DFT results

R8 Si by Stillinger-Weber (force field) → energy relative to the lonsdaleite structure 186.8 meV/atom
HgCu2SiO4 in P-3m1, #164 by rVV10 → net magnetic moment 0.1 μB per atom
MoSe2, nanosheet, uniaxial ΔL/L0 = +2.4% along the in-plane direction orthogonal to a shortest lattice vector by DFT (PBE) → mean distance to the nearest neighbour 2.543 Å, height between the outermost atoms 3.317 Å, shortest distance from Se to its first shell of neighbours 2.543 Å, longest distance from Se to its first shell of neighbours 2.563 Å, transverse strain in the plane -0.494 %
Ag3PtGd3 in R-3, #148 by PBE+U → formation energy -0.5 eV per atom
GaAlAsSb in P3m1, +0.8% uniaxial strain along [0001] by GW (G0W0 from PBE) → calculated smallest direct gap 0.757 eV
MoO2, nanosheet by PBE0@PBE → ionization potential 7.3 eV
VSSe in P-6m2, -2% biaxial strain in the (0001) plane by PBE+D3(BJ) → net magnetic moment 0.2 μB per atom
CuSnPbBr6 in P312, at 8 GPa by DFT (r2SCAN) → calculated band gap 0.0 eV